DFT results

Formula; System; Functional; Remark; Harmonic wavenumber [cm-1]
hydroxylated α-cristobalite SiO2(101) (single silanols, 4.9 OH/nm²); "band of the antisymmetric N-C stretch of CH3 bonded to N (mixed with the rock of CH3 bonded to N; the lower in wavenumber of 2 such; one mode per cell) at the reacting site before the step O-Hf(C5H5)(NMe2)2* → O-HfH(C5H5)(NMe2)* + MeN=CH2 (earlier: HfCp(NMe2)3 binds at O-H and loses NMe2 as HNMe2), cell covering 1.6 square nanometres"; GGA-PBEsol; such values missed their lab check in r2SCAN+rVV10; 1130